Relaxed structures from a DFT study of the gas-phase oxidative addition Ir(acac)(CO)2 + H2S → IrH(acac)(SH)(CO)2; acac: acetylacetonate

They can include metastable forms and fragments. Learned potentials proposed many of the starting structures.

A free molecule (7 C, 9 H, 1 Ir, 4 O and 1 S atoms, singlet), relaxed in ωB97X-D3(BJ):
22
pbc="F F F"
Ir -0.169 1.903 0.056
C 2.133 -1.313 1.802
H 2.186 -2.397 1.641
H 1.813 -1.114 2.838
H 3.129 -0.865 1.673
C 1.156 -0.638 0.874
O 1.201 0.638 0.924
C 0.321 -1.423 0.066
H 0.441 -2.503 0.148
C -0.637 -0.96 -0.856
C -1.404 -1.964 -1.683
H -2.472 -1.893 -1.423
H -1.06 -2.994 -1.523
H -1.31 -1.703 -2.748
O -0.944 0.251 -1.078
C 1.156 2.395 -1.259
O 1.945 2.71 -2.012
C -1.478 3.107 -0.519
O -2.288 3.837 -0.84
H 0.379 3.033 1.004
S -1.649 1.354 1.813
H -2.449 0.542 1.101
